Crystal; Space group; Method; Result
C4H16Br3CeO4; P-1, No. 2; r2SCAN+rVV10; μ_Ce 0.96 Bohr magnetons
CaMnP2O7; P21/c; r2SCAN+U; "average Ca Bader charge 1.70 e; average Mn Bader charge 1.59 e; average P Bader charge 3.88 e; average O Bader charge -1.58 e"
Ag6Ga3Al2; R-3m; r2SCAN; "imaginary dielectric function ε2 (interband only) at 0.5 eV 104; imaginary dielectric function ε2 (interband only) at 0.75 eV 50; imaginary dielectric function ε2 (interband only) at 1 eV 33; imaginary dielectric function ε2 (interband only) at 1.25 eV 23; imaginary dielectric function ε2 (interband only) at 1.5 eV 18; imaginary dielectric function ε2 (interband only) at 2 eV 18"
NaBa3MoO6; C2/c; r2SCAN+U; magnetisation μ0M 0.065 T
C14H18Cl2N2O2Ti; Cc, No. 9; r2SCAN+rVV10; "effective mass mn* for electrons 5° away from [101] 17 m₀; electron effective mass in a direction tilted 24 degrees from the a axis 20 m₀; me*[010] 22 m₀"
K3Mo2O7Br; P63/mmc, No. 194; r2SCAN + spin-orbit coupling; r2SCAN+SOC band gap 3.41 eV
SrLa5N6; C2/m; r2SCAN; "imaginary dielectric function ε2 (interband only) at 3 eV 3.4; imaginary dielectric function ε2 (interband only) at 5 eV 5.6"
C24H20Br2N2O4; P-1, No. 2; r2SCAN+rVV10 shifted to the HSE06 gap; "static refractive index n(0) 1.77; high-frequency relative permittivity 3.14; index of refraction at 589 nm 1.81; optical anisotropy Δn in the long-wavelength limit 0.234; Δn at 589 nm 0.257; Abbe number Vd 28"
C8H3BrS3; P21/c; r2SCAN+rVV10; "average C Bader charge -0.15 e; average H Bader charge 0.12 e; average S Bader charge 0.29 e; average Br Bader charge -0.07 e"
Ba2Ru2Ga5; P4/mmm, No. 123; r2SCAN; "mean Ba Bader volume 29.6 Å3; mean Ru Bader volume 27.6 Å3; mean Ga Bader volume 24.1 Å3"
Mg3Rh2Cu; Cmmm, No. 65; r2SCAN; "imaginary dielectric function ε2 (interband only) at 3 eV 9.1; imaginary dielectric function ε2 (interband only) at 5 eV 4.9"
RbCuPdF5; Imma, No. 74; r2SCAN+U; "mean Rb Bader volume 25.2 Å3; mean Cu Bader volume 8.7 Å3; mean Pd Bader volume 16.9 Å3; mean F Bader volume 14.0 Å3"
AgZn8Ga6; R-3, No. 148; r2SCAN; "unscreened Drude plasma energy 6.14 eV; minimum principal-axis bare plasma energy ħω_p,min 6.08 eV; lowest plasmon energy ħω_pl 12.83 eV; plasmonic figure of merit −ε′/ε″ at 633 nm 1.4; solar absorptance αs (opaque) 15 %; visible transmittance T_vis at a film thickness of 10 nm 10 %"
Nb2Ru2Zn; Cmcm; r2SCAN; "principal component of the electric field gradient at the zinc site -1.92 ×10²¹ V/m²; Zn-site field-gradient asymmetry parameter 0.53; Zn quadrupolar coupling constant CQ (absolute value) 5.67 MHz; Zn NQR frequency ν_NQR (highest line) 1.62 MHz"
C14H8Cl2N2O2; P21/c, No. 14; r2SCAN+rVV10; "minimum carbon–hydrogen bond distance d_min 1.08 Å; minimum carbon–oxygen bond distance d_min 1.19 Å; shortest N–N distance 1.25 Å; shortest C–C distance 1.38 Å; minimum carbon–chlorine bond distance d_min 1.80 Å"
Ca2CoTeO6; P21/c; r2SCAN+U; average cobalt spin moment with its induced spin polarisation included 3 Bohr magnetons